Zr2TiPd4As4 [Pm], (10-1) surface, ending in Pd over Pd, As, Pd and Ti; r2SCAN; vacuum work function: 4.3 eV
sodium copper titanium sulfide (NaCuTiS₃) [Pnma], missing Na atom, in the growth that favours it most; r2SCAN with HSE06 band edges (remark: further charges may be stable); formation energy with the Fermi level at midgap: 0.03 eV